First-principles data

Calculations on a Ga atom (bonded to 4 O; 2.65 Å from the defect) at interstitial H (charge +1; as a hydroxyl; nearest metals In at 2.4 Å, In at 2.6 Å, Ga at 2.6 Å, Ga at 2.6 Å and Zn at 2.7 Å) in amorphous InGaZnO_x (In/Ga/Zn molar ratio 3/2/1) with HSE06 on r²SCAN geometries (remark: such values missed their lab check; a learned potential made the glass; the sign means little, as η is near 1) yield a ⁷¹Ga QCC (C_Q) of -13.5 MHz.